{"formula": "Be2MnF6", "sg": "I4/mmm", "xc": "r2SCAN+U", "remark": "the magnetic order is undecided", "net magnetization [μB per atom]": 0.00}